formula & symmetry & system & theory & remark & result \\
\hline
GaAlP$_{2}$ & P$\bar{4}$m2 & - & RPBE & - & hole mass (harmonic mean over directions) 0.276 m_e \\
Sr$_{2}$SnZrO$_{6}$ & I4/m & - & GGA-PBEsol & doubtful & hole mass (harmonic mean over directions) 2.318 m_e \\
SnMgO$_{2}$ & P2$_{1}$/m & - & PW91 & - & hole mass (harmonic mean over directions) 1.189 m_e \\
monoclinic hafnium(IV) oxide & P2$_{1}$/c & (001) plane strained biaxially by +1.2% & GGA-PBEsol & doubtful & hole mass (harmonic mean over directions) 2.507 m_e; energy relative to the unstrained cell 4.184 meV/atom \\
CsBa$_{2}$PI$_{2}$ & P$\bar{6}$m2 & +1.12% [0001]/[11$\bar{2}$0] shear strain & LDA & - & hole mass (harmonic mean over directions) 2.327 m_e; energy relative to the unstrained cell 0.254 meV/atom; shear stress 0.182 GPa \\
CsRbPtI$_{6}$ & F$\bar{4}$3m & (111) plane strained biaxially by -0.8% & AM05 & doubtful & hole mass (harmonic mean over directions) 0.861 m_e \\
potassium chlorostannate & P2$_{1}$/c & (010) plane strained biaxially by +0.8% & TASK & doubtful & hole mass (harmonic mean over directions) 3.354 m_e \\
In3Al4P5As2 & Cm & - & optB88-vdW & - & hole mass (harmonic mean over directions) 0.388 m_e \\